Simulation summary

orthorhombic Ga₂CoBa (Cmcm); r2SCAN meta-GGA; mean Bader basin volume (Ba) 28.4 Å³; mean Bader basin volume (Co) 17.0 Å³; mean Bader basin volume (Ga) 22.7 Å³
LaYMg17 (R3m); r2SCAN meta-GGA; mean Bader basin volume (La) 30.6 Å³; mean Bader basin volume (Y) 24.4 Å³; mean Bader basin volume (Mg) 16.4 Å³